Computed values

- amorphous 70.1HfO₂-29.9Al₂O₃ (mol%): r2SCAN (remark: a learned potential made the glass) zero-frequency dielectric constant 13.9